Relaxed structures from a DFT study of a neutral S atom on Si's site in Br-covered Si(001)-2×1

They can include metastable forms and reference structures, such as a clean host or a free molecule. Learned potentials proposed many of the starting structures, and made any amorphous part.

A slab (Br16H32SSi223), relaxed in r2SCAN+rVV10 with the first 64 atoms held:
272
Lattice="15.3748 0 0 0 15.3748 0 0 0 32.5" pbc="T T F"
H 1.133 1.922 6
H 2.711 1.922 6
H 4.977 1.922 6
H 6.554 1.922 6
H 8.82 1.922 6
H 10.398 1.922 6
H 12.664 1.922 6
H 14.242 1.922 6
H 1.133 5.766 6
H 2.711 5.766 6
H 4.977 5.766 6
H 6.554 5.766 6
H 8.82 5.766 6
H 10.398 5.766 6
H 12.664 5.766 6
H 14.242 5.766 6
H 1.133 9.609 6
H 2.711 9.609 6
H 4.977 9.609 6
H 6.554 9.609 6
H 8.82 9.609 6
H 10.398 9.609 6
H 12.664 9.609 6
H 14.242 9.609 6
H 1.133 13.453 6
H 2.711 13.453 6
H 4.977 13.453 6
H 6.554 13.453 6
H 8.82 13.453 6
H 10.398 13.453 6
H 12.664 13.453 6
H 14.242 13.453 6
Si 0 1.922 6.968
Si 3.844 1.922 6.968
Si 7.687 1.922 6.968
Si 11.531 1.922 6.968
Si 0 5.766 6.968
Si 3.844 5.766 6.968
Si 7.687 5.766 6.968
Si 11.531 5.766 6.968
Si 0 9.609 6.968
Si 3.844 9.609 6.968
Si 7.687 9.609 6.968
Si 11.531 9.609 6.968
Si 0 13.453 6.968
Si 3.844 13.453 6.968
Si 7.687 13.453 6.968
Si 11.531 13.453 6.968
Si 0 0 8.327
Si 3.844 0 8.327
Si 7.687 0 8.327
Si 11.531 0 8.327
Si 0 3.844 8.327
Si 3.844 3.844 8.327
Si 7.687 3.844 8.327
Si 11.531 3.844 8.327
Si 0 7.687 8.327
Si 3.844 7.687 8.327
Si 7.687 7.687 8.327
Si 11.531 7.687 8.327
Si 0 11.531 8.327
Si 3.844 11.531 8.327
Si 7.687 11.531 8.327
Si 11.531 11.531 8.327
Si 1.922 0 9.68
Si 5.765 0 9.687
Si 9.609 0 9.681
Si 13.453 0 9.687
Si 1.922 3.844 9.681
Si 5.765 3.843 9.687
Si 9.609 3.843 9.681
Si 13.453 3.843 9.688
Si 1.922 7.687 9.681
Si 5.765 7.687 9.687
Si 9.609 7.687 9.682
Si 13.453 7.687 9.688
Si 1.922 11.531 9.681
Si 5.765 11.531 9.687
Si 9.609 11.531 9.681
Si 13.453 11.532 9.688
Si 1.922 1.922 11.035
Si 5.765 1.921 11.048
Si 9.609 1.922 11.037
Si 13.454 1.921 11.049
Si 1.922 5.765 11.037
Si 5.765 5.765 11.048
Si 9.609 5.765 11.037
Si 13.453 5.765 11.049
Si 1.922 9.61 11.037
Si 5.765 9.61 11.048
Si 9.609 9.61 11.037
Si 13.453 9.61 11.049
Si 1.922 13.453 11.036
Si 5.765 13.453 11.048
Si 9.609 13.453 11.037
Si 13.454 13.454 11.049
Si 0.009 1.92 12.4
Si 3.836 1.921 12.401
Si 7.693 1.921 12.401
Si 11.525 1.921 12.401
Si 0.007 5.764 12.402
Si 3.836 5.765 12.402
Si 7.693 5.765 12.401
Si 11.525 5.765 12.401
Si 0.007 9.61 12.402
Si 3.836 9.61 12.402
Si 7.693 9.61 12.401
Si 11.525 9.61 12.401
Si 0.009 13.454 12.401
Si 3.836 13.454 12.401
Si 7.693 13.454 12.401
Si 11.525 13.454 12.401
Si 0.016 0 13.762
Si 3.831 0 13.761
Si 7.696 0 13.761
Si 11.521 0.001 13.762
Si 0.012 3.841 13.76
Si 3.832 3.843 13.761
Si 7.696 3.842 13.76
Si 11.521 3.843 13.76
Si 0.012 7.687 13.76
Si 3.831 7.688 13.76
Si 7.696 7.687 13.759
Si 11.521 7.688 13.759
Si 0.012 11.533 13.76
Si 3.832 11.533 13.761
Si 7.696 11.532 13.76
Si 11.521 11.533 13.76
Si 5.762 0 15.097
Si 9.608 0 15.142
Si 13.458 0.001 15.094
Si 1.921 3.841 15.143
Si 5.764 3.841 15.098
Si 9.608 3.841 15.139
Si 13.455 3.84 15.096
Si 1.921 7.687 15.143
Si 5.763 7.687 15.096
Si 9.609 7.687 15.138
Si 13.454 7.687 15.096
Si 1.922 11.534 15.143
Si 5.764 11.533 15.098
Si 9.609 11.534 15.139
Si 13.454 11.535 15.096
Si 1.925 0.001 15.151
Si 5.761 1.92 16.45
Si 13.456 1.918 16.448
Si 5.761 5.764 16.445
Si 13.457 5.763 16.443
Si 5.761 9.61 16.445
Si 13.457 9.611 16.443
Si 5.761 13.455 16.449
Si 13.457 13.457 16.447
Si 1.924 1.925 16.52
Si 9.607 1.921 16.511
Si 1.92 5.763 16.51
Si 9.608 5.763 16.504
Si 1.92 9.611 16.51
Si 9.608 9.611 16.504
Si 1.924 13.451 16.519
Si 9.608 13.454 16.51
Si 7.65 1.919 17.838
Si 11.565 1.914 17.835
Si 15.342 1.923 17.845
Si 3.873 5.763 17.838
Si 7.653 5.762 17.83
Si 11.566 5.758 17.826
Si 15.342 5.764 17.839
Si 3.873 9.611 17.838
Si 7.653 9.612 17.83
Si 11.565 9.614 17.826
Si 15.342 9.611 17.839
Si 7.65 13.457 17.836
Si 11.567 13.461 17.832
Si 15.342 13.453 17.844
Si 3.88 1.926 17.852
Si 3.88 13.451 17.851
Si 3.891 0 19.209
Si 7.639 0 19.202
Si 11.572 -0.001 19.206
Si 15.327 0 19.204
Si 7.632 3.842 19.193
Si 11.583 3.836 19.186
Si 15.327 3.846 19.205
Si 3.895 3.852 19.214
Si 3.879 7.687 19.191
Si 7.636 7.687 19.181
Si 11.587 7.685 19.172
Si 15.33 7.688 19.197
Si 3.895 11.524 19.211
Si 7.632 11.533 19.19
Si 11.586 11.539 19.181
Si 15.328 11.529 19.204
Si 9.608 3.82 20.435
Si 9.618 7.683 20.419
Si 9.611 11.555 20.427
Si 1.919 0.001 20.469
Si 1.921 3.847 20.469
Si 1.918 7.688 20.466
Si 1.922 11.53 20.468
Si 9.602 15.373 20.474
Si 5.758 7.687 20.631
Si 13.448 7.687 20.64
Si 5.769 0 20.66
Si 13.45 0 20.655
Si 13.445 3.845 20.653
Si 5.777 3.858 20.673
Si 5.775 11.519 20.669
Si 13.446 11.53 20.651
Si 9.617 5.753 21.729
Si 9.626 9.619 21.716
Si 1.919 1.924 21.795
Si 9.601 1.924 21.797
Si 1.92 5.768 21.795
Si 1.921 9.609 21.795
Si 9.6 13.445 21.796
Si 1.92 13.453 21.794
Si 13.449 1.924 22.049
Si 13.442 5.775 22.043
Si 13.443 9.601 22.041
Si 13.449 13.451 22.048
Si 5.766 1.927 22.054
Si 5.758 5.803 22.064
Si 5.757 9.575 22.057
Si 5.766 13.448 22.053
Si 7.833 5.814 23.23
Si 7.839 9.562 23.205
Si 0.095 1.926 23.287
Si 3.743 1.925 23.286
Si 11.427 1.924 23.285
Si 7.782 1.957 23.296
Si 11.395 5.747 23.256
Si 0.088 5.765 23.281
Si 3.733 5.785 23.304
Si 0.089 9.611 23.28
Si 3.734 9.592 23.303
Si 11.396 9.628 23.253
Si 7.781 13.415 23.295
Si 0.095 13.451 23.286
Si 3.743 13.452 23.285
Si 11.426 13.451 23.284
Si 10.705 7.689 24.398
Si 0.712 0.001 24.494
Si 3.126 0.001 24.496
Si 10.806 0 24.493
Si 0.72 3.847 24.498
Si 3.135 3.848 24.499
Si 10.807 3.844 24.501
Si 8.399 3.897 24.536
Si 0.68 7.688 24.494
Si 3.093 7.689 24.542
S 8.324 7.693 24.458
Si 0.719 11.529 24.497
Si 3.134 11.529 24.498
Si 8.397 11.466 24.524
Si 10.806 11.531 24.498
Si 8.391 15.371 24.496
Br 11.151 7.692 26.542
Br 15.188 7.688 26.54
Br 3.854 0.006 26.592
Br 11.537 0.001 26.589
Br 15.346 0 26.586
Br 0.012 3.847 26.601
Br 3.885 3.854 26.582
Br 7.687 3.882 26.613
Br 11.6 3.877 26.57
Br 3.843 7.693 26.606
Br 7.675 11.377 26.598
Br 0.008 11.528 26.598
Br 3.878 11.534 26.584
Br 11.592 11.504 26.569
Br 7.663 15.342 26.591
Br 7.345 7.562 27.346

A slab (Br16H32SSi223), relaxed in r2SCAN+rVV10 with the first 64 atoms held:
272
Lattice="15.3748 0 0 0 15.3748 0 0 0 32.5" pbc="T T F"
H 1.133 1.922 6
H 2.711 1.922 6
H 4.977 1.922 6
H 6.554 1.922 6
H 8.82 1.922 6
H 10.398 1.922 6
H 12.664 1.922 6
H 14.242 1.922 6
H 1.133 5.766 6
H 2.711 5.766 6
H 4.977 5.766 6
H 6.554 5.766 6
H 8.82 5.766 6
H 10.398 5.766 6
H 12.664 5.766 6
H 14.242 5.766 6
H 1.133 9.609 6
H 2.711 9.609 6
H 4.977 9.609 6
H 6.554 9.609 6
H 8.82 9.609 6
H 10.398 9.609 6
H 12.664 9.609 6
H 14.242 9.609 6
H 1.133 13.453 6
H 2.711 13.453 6
H 4.977 13.453 6
H 6.554 13.453 6
H 8.82 13.453 6
H 10.398 13.453 6
H 12.664 13.453 6
H 14.242 13.453 6
Si 0 1.922 6.968
Si 3.844 1.922 6.968
Si 7.687 1.922 6.968
Si 11.531 1.922 6.968
Si 0 5.766 6.968
Si 3.844 5.766 6.968
Si 7.687 5.766 6.968
Si 11.531 5.766 6.968
Si 0 9.609 6.968
Si 3.844 9.609 6.968
Si 7.687 9.609 6.968
Si 11.531 9.609 6.968
Si 0 13.453 6.968
Si 3.844 13.453 6.968
Si 7.687 13.453 6.968
Si 11.531 13.453 6.968
Si 0 0 8.327
Si 3.844 0 8.327
Si 7.687 0 8.327
Si 11.531 0 8.327
Si 0 3.844 8.327
Si 3.844 3.844 8.327
Si 7.687 3.844 8.327
Si 11.531 3.844 8.327
Si 0 7.687 8.327
Si 3.844 7.687 8.327
Si 7.687 7.687 8.327
Si 11.531 7.687 8.327
Si 0 11.531 8.327
Si 3.844 11.531 8.327
Si 7.687 11.531 8.327
Si 11.531 11.531 8.327
Si 1.921 -0.001 9.683
Si 5.766 0 9.687
Si 9.61 0 9.681
Si 13.452 0.001 9.685
Si 1.922 3.844 9.683
Si 5.766 3.844 9.687
Si 9.61 3.844 9.681
Si 13.453 3.844 9.687
Si 1.922 7.687 9.682
Si 5.766 7.687 9.687
Si 9.61 7.687 9.681
Si 13.453 7.687 9.687
Si 1.921 11.532 9.683
Si 5.766 11.531 9.687
Si 9.61 11.531 9.681
Si 13.452 11.53 9.685
Si 1.923 1.922 11.039
Si 5.768 1.922 11.048
Si 9.61 1.922 11.037
Si 13.453 1.922 11.047
Si 1.922 5.766 11.039
Si 5.767 5.766 11.048
Si 9.61 5.766 11.037
Si 13.452 5.766 11.047
Si 1.922 9.61 11.039
Si 5.767 9.609 11.048
Si 9.61 9.609 11.037
Si 13.453 9.609 11.047
Si 1.919 13.453 11.041
Si 5.767 13.453 11.047
Si 9.609 13.453 11.037
Si 13.447 13.453 11.042
Si 0.005 1.922 12.402
Si 3.84 1.922 12.401
Si 7.696 1.921 12.402
Si 11.526 1.922 12.401
Si 0.004 5.765 12.402
Si 3.839 5.766 12.402
Si 7.695 5.765 12.402
Si 11.525 5.766 12.402
Si 0.005 9.609 12.402
Si 3.84 9.61 12.401
Si 7.696 9.609 12.402
Si 11.526 9.609 12.401
Si 3.84 13.453 12.401
Si 7.695 13.453 12.402
Si 11.524 13.453 12.402
Si 15.369 13.453 12.396
Si 3.839 -0.001 13.76
Si 7.7 -0.001 13.761
Si 11.521 0.001 13.761
Si 0.008 3.843 13.762
Si 3.838 3.844 13.761
Si 7.7 3.843 13.761
Si 11.523 3.844 13.761
Si 0.008 7.687 13.761
Si 3.838 7.688 13.761
Si 7.699 7.687 13.761
Si 11.523 7.688 13.761
Si 0 11.534 13.757
Si 3.839 11.532 13.76
Si 7.7 11.531 13.761
Si 11.521 11.531 13.761
Si 0 15.372 13.757
Si 5.772 0 15.102
Si 9.612 0 15.143
Si 13.447 0.005 15.107
Si 1.923 3.842 15.135
Si 5.77 3.844 15.101
Si 9.612 3.843 15.141
Si 13.451 3.844 15.104
Si 1.922 7.688 15.135
Si 5.77 7.688 15.101
Si 9.612 7.688 15.141
Si 13.451 7.687 15.104
Si 1.917 11.539 15.123
Si 5.771 11.531 15.102
Si 9.612 11.53 15.143
Si 13.447 11.526 15.107
Si 1.917 15.366 15.123
Si 1.913 1.908 16.484
Si 5.769 1.922 16.452
Si 9.61 1.923 16.511
Si 13.442 1.929 16.465
Si 1.928 5.765 16.501
Si 5.77 5.766 16.451
Si 9.613 5.765 16.508
Si 13.454 5.765 16.456
Si 1.913 9.622 16.484
Si 5.769 9.609 16.452
Si 9.61 9.608 16.511
Si 13.442 9.602 16.465
Si 1.935 13.453 16.5
Si 5.777 13.453 16.453
Si 9.616 13.453 16.51
Si 13.457 13.453 16.45
Si 3.858 1.905 17.81
Si 7.664 1.926 17.845
Si 15.347 1.917 17.83
Si 3.877 5.766 17.835
Si 7.664 5.765 17.839
Si 11.56 5.765 17.847
Si 15.352 5.765 17.834
Si 3.858 9.626 17.81
Si 7.664 9.604 17.845
Si 15.348 9.612 17.831
Si 3.887 13.453 17.839
Si 7.669 13.453 17.846
Si 11.569 13.453 17.84
Si 15.358 13.453 17.825
Si 11.548 1.934 17.863
Si 11.548 9.597 17.863
Si 3.903 0.002 19.193
Si 7.657 0.004 19.204
Si 3.875 3.82 19.162
Si 7.641 3.85 19.203
Si 15.337 3.839 19.187
Si 11.56 3.866 19.233
Si 3.875 7.711 19.162
Si 7.64 7.68 19.203
Si 11.559 7.666 19.233
Si 15.337 7.69 19.189
Si 3.904 11.53 19.193
Si 7.657 11.527 19.203
Si 11.586 11.533 19.204
Si 15.349 11.536 19.187
Si 11.586 15.373 19.204
Si 15.347 15.369 19.187
Si 1.937 -0.001 20.456
Si 1.927 3.841 20.453
Si 9.581 3.857 20.519
Si 1.928 7.689 20.454
Si 9.581 7.674 20.519
Si 1.938 11.532 20.456
Si 9.624 11.534 20.474
Si 9.623 15.372 20.474
Si 5.736 3.842 20.596
Si 13.467 3.841 20.642
Si 5.736 7.687 20.597
Si 13.466 7.69 20.643
Si 13.477 11.541 20.636
Si 13.476 15.364 20.636
Si 5.782 0.005 20.651
Si 5.783 11.526 20.65
Si 1.945 1.92 21.781
Si 9.649 1.918 21.805
Si 1.914 5.764 21.777
Si 1.946 9.611 21.781
Si 9.648 9.613 21.806
Si 1.938 13.453 21.785
Si 9.619 13.453 21.805
Si 5.659 5.765 21.878
Si 9.689 5.766 21.895
Si 5.787 1.947 22.024
Si 13.496 1.91 22.023
Si 13.497 5.765 22.025
Si 5.787 9.583 22.024
Si 13.497 9.621 22.022
Si 5.781 13.452 22.038
Si 13.472 13.453 22.041
Si 3.755 5.764 23.225
Si 0.128 1.921 23.278
Si 3.773 1.922 23.269
Si 11.498 1.902 23.276
Si 7.816 1.956 23.272
Si 0.114 5.765 23.282
Si 11.542 5.764 23.347
Si 0.128 9.609 23.277
Si 3.774 9.608 23.269
Si 7.816 9.575 23.273
Si 11.498 9.629 23.276
Si 0.117 13.453 23.278
Si 3.764 13.452 23.276
Si 7.792 13.453 23.293
Si 11.453 13.451 23.283
S 8.009 5.767 23.44
Si 0.739 -0.001 24.487
Si 3.151 0.002 24.483
Si 8.423 0.024 24.489
Si 0.75 3.845 24.485
Si 8.631 3.762 24.533
Si 10.988 3.808 24.534
Si 3.161 3.853 24.459
Si 0.752 7.686 24.485
Si 3.163 7.676 24.457
Si 10.991 7.723 24.532
Si 8.635 7.771 24.535
Si 0.738 11.531 24.487
Si 3.151 11.527 24.484
Si 8.422 11.508 24.49
Si 10.834 11.53 24.494
Si 10.836 15.373 24.492
Br 3.924 3.851 26.55
Br 7.739 3.941 26.538
Br 7.751 7.593 26.543
Br 3.931 7.678 26.546
Br 0.001 -0.001 26.584
Br 3.885 0.003 26.581
Br 7.694 0.032 26.589
Br 11.562 0.001 26.592
Br 0.061 3.84 26.598
Br 11.692 3.835 26.635
Br 0.068 7.69 26.6
Br 11.704 7.699 26.631
Br 3.881 11.528 26.583
Br 7.689 11.501 26.589
Br 11.558 11.532 26.594
Br 15.372 11.53 26.582

A slab (Br16H32SSi223), relaxed in r2SCAN+rVV10 with the first 64 atoms held:
272
Lattice="15.3748 0 0 0 15.3748 0 0 0 32.5" pbc="T T F"
H 1.133 1.922 6
H 2.711 1.922 6
H 4.977 1.922 6
H 6.554 1.922 6
H 8.82 1.922 6
H 10.398 1.922 6
H 12.664 1.922 6
H 14.242 1.922 6
H 1.133 5.766 6
H 2.711 5.766 6
H 4.977 5.766 6
H 6.554 5.766 6
H 8.82 5.766 6
H 10.398 5.766 6
H 12.664 5.766 6
H 14.242 5.766 6
H 1.133 9.609 6
H 2.711 9.609 6
H 4.977 9.609 6
H 6.554 9.609 6
H 8.82 9.609 6
H 10.398 9.609 6
H 12.664 9.609 6
H 14.242 9.609 6
H 1.133 13.453 6
H 2.711 13.453 6
H 4.977 13.453 6
H 6.554 13.453 6
H 8.82 13.453 6
H 10.398 13.453 6
H 12.664 13.453 6
H 14.242 13.453 6
Si 0 1.922 6.968
Si 3.844 1.922 6.968
Si 7.687 1.922 6.968
Si 11.531 1.922 6.968
Si 0 5.766 6.968
Si 3.844 5.766 6.968
Si 7.687 5.766 6.968
Si 11.531 5.766 6.968
Si 0 9.609 6.968
Si 3.844 9.609 6.968
Si 7.687 9.609 6.968
Si 11.531 9.609 6.968
Si 0 13.453 6.968
Si 3.844 13.453 6.968
Si 7.687 13.453 6.968
Si 11.531 13.453 6.968
Si 0 0 8.327
Si 3.844 0 8.327
Si 7.687 0 8.327
Si 11.531 0 8.327
Si 0 3.844 8.327
Si 3.844 3.844 8.327
Si 7.687 3.844 8.327
Si 11.531 3.844 8.327
Si 0 7.687 8.327
Si 3.844 7.687 8.327
Si 7.687 7.687 8.327
Si 11.531 7.687 8.327
Si 0 11.531 8.327
Si 3.844 11.531 8.327
Si 7.687 11.531 8.327
Si 11.531 11.531 8.327
Si 1.922 -0.001 9.683
Si 5.766 0 9.687
Si 9.61 0 9.681
Si 13.452 0.001 9.686
Si 1.922 3.844 9.682
Si 5.766 3.844 9.687
Si 9.609 3.844 9.681
Si 13.453 3.844 9.687
Si 1.922 7.687 9.682
Si 5.766 7.687 9.687
Si 9.609 7.687 9.681
Si 13.453 7.687 9.687
Si 1.922 11.532 9.683
Si 5.766 11.531 9.687
Si 9.61 11.531 9.681
Si 13.452 11.53 9.686
Si 1.922 1.922 11.039
Si 5.767 1.922 11.048
Si 9.61 1.922 11.037
Si 13.453 1.922 11.047
Si 1.922 5.766 11.039
Si 5.767 5.766 11.048
Si 9.61 5.766 11.037
Si 13.452 5.766 11.047
Si 1.922 9.609 11.039
Si 5.767 9.609 11.048
Si 9.61 9.609 11.037
Si 13.453 9.609 11.047
Si 1.92 13.453 11.041
Si 5.767 13.453 11.047
Si 9.609 13.453 11.037
Si 13.448 13.453 11.043
Si 0.005 1.922 12.401
Si 3.84 1.922 12.401
Si 7.696 1.922 12.402
Si 11.525 1.922 12.402
Si 0.004 5.765 12.402
Si 3.839 5.766 12.402
Si 7.695 5.765 12.402
Si 11.525 5.766 12.402
Si 0.005 9.609 12.401
Si 3.84 9.609 12.401
Si 7.696 9.609 12.402
Si 11.525 9.609 12.402
Si 3.84 13.453 12.401
Si 7.695 13.453 12.402
Si 11.524 13.453 12.402
Si 15.37 13.453 12.398
Si 3.839 0 13.76
Si 7.7 0 13.761
Si 11.521 0.001 13.761
Si 0.007 3.843 13.761
Si 3.837 3.844 13.76
Si 7.699 3.843 13.761
Si 11.522 3.844 13.761
Si 0.008 7.687 13.761
Si 3.837 7.688 13.76
Si 7.699 7.687 13.761
Si 11.522 7.688 13.761
Si 0.001 11.533 13.758
Si 3.839 11.531 13.76
Si 7.7 11.53 13.761
Si 11.521 11.531 13.761
Si 0.002 15.373 13.758
Si 5.772 0.001 15.101
Si 9.612 0.001 15.143
Si 13.448 0.005 15.106
Si 1.922 3.843 15.135
Si 5.769 3.843 15.1
Si 9.611 3.843 15.141
Si 13.451 3.844 15.104
Si 1.922 7.688 15.135
Si 5.769 7.688 15.1
Si 9.611 7.688 15.141
Si 13.451 7.687 15.104
Si 1.918 11.538 15.125
Si 5.771 11.53 15.102
Si 9.611 11.53 15.143
Si 13.447 11.525 15.106
Si 1.918 15.368 15.125
Si 13.458 13.453 16.448
Si 1.913 1.91 16.487
Si 5.769 1.922 16.452
Si 9.61 1.923 16.511
Si 13.442 1.928 16.464
Si 1.926 5.765 16.501
Si 5.769 5.766 16.45
Si 9.613 5.765 16.509
Si 13.453 5.765 16.456
Si 1.913 9.621 16.486
Si 5.769 9.609 16.452
Si 9.61 9.608 16.511
Si 13.442 9.602 16.464
Si 1.933 13.453 16.5
Si 5.776 13.453 16.452
Si 9.615 13.453 16.509
Si 3.86 1.907 17.812
Si 7.664 1.925 17.846
Si 15.347 1.918 17.831
Si 3.876 5.766 17.834
Si 7.663 5.765 17.839
Si 11.56 5.765 17.847
Si 15.351 5.765 17.834
Si 3.859 9.625 17.812
Si 7.664 9.605 17.845
Si 15.347 9.612 17.832
Si 3.885 13.453 17.838
Si 7.667 13.453 17.844
Si 11.569 13.453 17.837
Si 15.357 13.453 17.826
Si 11.549 1.933 17.862
Si 11.549 9.598 17.862
Si 3.901 0.002 19.194
Si 7.656 0.002 19.203
Si 3.874 3.823 19.164
Si 7.643 3.85 19.204
Si 15.335 3.84 19.189
Si 11.56 3.864 19.231
Si 3.874 7.709 19.163
Si 7.642 7.68 19.203
Si 11.559 7.667 19.231
Si 15.335 7.69 19.19
Si 3.902 11.53 19.193
Si 7.656 11.528 19.202
Si 11.586 11.534 19.201
Si 15.346 11.535 19.187
Si 11.586 15.372 19.202
Si 15.345 15.369 19.187
Si 1.935 -0.001 20.457
Si 1.926 3.841 20.455
Si 9.584 3.853 20.518
Si 1.926 7.689 20.455
Si 9.583 7.677 20.518
Si 1.936 11.533 20.457
Si 9.623 11.538 20.47
Si 9.623 15.368 20.47
Si 5.78 0.003 20.649
Si 5.739 3.837 20.6
Si 13.465 3.841 20.643
Si 5.738 7.695 20.599
Si 13.464 7.689 20.643
Si 5.78 11.529 20.648
Si 13.474 11.541 20.635
Si 13.474 15.364 20.635
Si 1.942 1.92 21.782
Si 9.646 1.912 21.797
Si 1.912 5.765 21.778
Si 1.942 9.611 21.782
Si 9.645 9.619 21.797
Si 1.936 13.453 21.785
Si 9.617 13.452 21.802
Si 5.633 5.767 21.875
Si 9.694 5.764 21.884
Si 5.783 1.941 22.026
Si 13.491 1.909 22.022
Si 13.493 5.765 22.025
Si 5.781 9.591 22.025
Si 13.49 9.621 22.022
Si 5.78 13.453 22.039
Si 13.468 13.452 22.04
Si 3.744 5.765 23.24
Si 0.123 1.92 23.277
Si 3.769 1.921 23.27
Si 7.815 1.938 23.261
Si 11.49 1.898 23.271
Si 0.11 5.765 23.282
Si 11.537 5.764 23.344
Si 0.122 9.611 23.276
Si 3.769 9.609 23.271
Si 7.813 9.592 23.26
Si 11.488 9.631 23.271
Si 0.113 13.453 23.277
Si 3.762 13.452 23.275
Si 7.792 13.452 23.291
Si 11.449 13.451 23.281
S 8.019 5.764 23.42
Si 3.147 0.001 24.484
Si 8.422 0.017 24.482
Si 8.617 3.75 24.501
Si 0.742 3.843 24.486
Si 3.153 3.848 24.466
Si 10.973 3.804 24.519
Si 0.741 7.688 24.484
Si 3.152 7.682 24.466
Si 10.971 7.724 24.518
Si 8.614 7.779 24.499
Si 0.734 11.532 24.486
Si 3.147 11.529 24.485
Si 8.42 11.512 24.482
Si 10.829 11.531 24.488
Si 0.735 15.373 24.487
Si 10.832 15.371 24.487
Br 7.718 3.942 26.503
Br 7.715 7.588 26.5
Br 3.879 0.002 26.582
Br 7.687 0.032 26.58
Br 11.561 -0.001 26.586
Br 15.372 0 26.582
Br 0.049 3.841 26.597
Br 3.91 3.85 26.558
Br 11.673 3.833 26.623
Br 0.044 7.69 26.594
Br 3.906 7.68 26.559
Br 11.667 7.698 26.623
Br 3.877 11.53 26.583
Br 7.683 11.498 26.58
Br 11.559 11.533 26.587
Br 15.37 11.53 26.581
